formula & space group & system & method & remark & result & measured \\
\hline
Sr3NBi & Pm-3m & - & r²SCAN & - & cell length a 5.230 Å; D_calc 5.639 g cm⁻³; average nearest-neighbor distance ⟨dNN⟩ 2.832 Å & a = 5.207 Å (cubic antiperovskite) \\
MnThSe3 & Cmcm, #63 & - & LDA & not the ground state & density of states within about 0.2 eV of the Fermi energy 0.305 states/eV per atom; near-EF spin polarization 27.17 %; maximum atom-resolved spin moment 3.971 μ_B & - \\
In2AlSc3N6 & P31m, #157 & at the lattice parameters of Ga3AlIn2N6 & PBEsol & doubtful & orientationally averaged effective hole mass (harmonic average) 1.592 m0 & - \\
ScGa3In4N8 & Pm, #6 & - & GFN1-xTB (tight binding) & - & wavenumber of the lowest-lying optical phonon at the Brillouin zone centre (negative if imaginary) 39.03 cm-1 & - \\
ordered Ti0.5Zr0.5O2 & Cmmm, #65 & - & rigid-ion Morse (force field) & - & mean atomic volume 11.6 Å^3/atom & - \\
MoWAl & I4mm, #107 & - & PET-OMat-S (machine-learned potential) & - & mean atomic volume 15.7 Å^3/atom & - \\
PtCo10Fe3 & P3m1, #156 & under biaxial strain of -2% in the (0001) plane & EAM (force field) & - & strain-induced change in total energy 9.607 meV per atom; avg. in-plane stress (+ = tension) -7.110 GPa & - \\
ScYO3 & R32, #155 & - & SevenNet-0 (machine-learned potential) & - & formation energy from the elements -3.54 eV per atom & - \\